Gd2Si3N4O3 (P-421m): theory against experiment

Lattice constant a
- expt.: 7.63 Å
- calculated, PBE+U: 7.691 Å

Lattice constant c
- expt.: 4.98 Å
- calculated, PBE+U: 5.001 Å